DFT results

Formula, Symmetry, System, Functional, Result
AgCu8, No. 71, -, DFT-r2SCAN, E_form 0.04 eV/atom
CaSnO3, C2/c, 119Sn Mössbauer spectrum, DFT-r2SCAN, ⟨δ⟩ relative to CaSnO3 or SnO2 0.04 mm/s
EuN7RaSi4, No. 186, -, DFT-r2SCAN, mean atomic volume 12.5 Å3/atom
CuPtTi, No. 63, -, DFT-r2SCAN, mean atomic volume 14.2 Å3/atom